Crystal	Case	Theory	Remark	Result
bare AlN(10-10) surface	C atom (in C2H6N; bonded to 3 H and N; C-N 1.44 Å) of the adsorbed product of the step Hf(NMe2)4 → Hf(NMe2)3* + NMe2*, areal coverage of 1.08 per square nanometer	r2SCAN on r2SCAN+rVV10 geometries	the product may have lower forms	C Bader charge (ground state) 0.37 e; Bader charge on core-ionised C, counting the hole's positive charge -0.76 e; increase in the adsorbate's Bader electron population with the core hole (an overestimate of the charge transfer) 0.16
amorphous InGaZnO_x (In/Ga/Zn molar ratio 1/3/2)	Ga atom (bonded to 4 O; 3.86 Å from the defect) at an O vacancy holding one H (charge +1; as H on metal; the missing O was bonded to 2 Ga and 1 Zn; nearest metals Ga at 1.7 Å, Zn at 1.9 Å, Ga at 2.1 Å, Ga at 2.9 Å and In at 3.5 Å)	r²SCAN	such values missed their lab check; a learned potential made the glass	gallium-71 quadrupolar coupling C_Q 10.9 MHz; asymmetry ηQ of the quadrupole coupling tensor 0.47